Computed values

Si dangling bond (backed by three O) with added Cl near the interface of nitrided SiO2 on Si(001), 5.9 Å into the amorphous SiO2 from interface 1 / HISS (remark: one site in one model; shallow levels aren't counted; a lower structure may be missing) / defect charge stable across the Si bandgap: 0.00 e